formula & space group & system & functional & remark & ⁹¹Zr anisotropic hyperfine coupling constant b (A∥ = a + 2b) [MHz] \\
\hline
monoclinic zirconia & P2_1/c, #14 & yttrium–chlorine defect pair (Y(Zr)–Cl(O)), charge -1, spin 1/2, on the O site with 3 Zr at a mean 2.09 Å, about C1 symmetry, nucleus: Zr with 7 O at 2.00 to 2.34 Å, 3.29 Å from the atom with the most spin & DD-PBE0 on HSE06 geometries & hardly checked against measurements for such a metal; the orbital term is left out, and may be large; the isotropic part lacks core polarization & -0.54 \\
ordered Hf0.5Zr0.5O2 & Pc, #7 & yttrium–titanium defect pair (Y(Hf)–Ti(Hf)), polar orthorhombic phase, Hf and Zr in alternate (001) planes, charge 0, spin 1/2, about C1 symmetry, nucleus: Zr with 7 O at 2.03 to 2.25 Å, 3.18 Å from the atom with the most spin & r2SCAN on HSE06 geometries & hardly checked against measurements for such a metal; a lower, rearranged state exists; the isotropic part lacks core polarization; in a test radical the isotropic part was over 25% off the all-electron value & -0.37 \\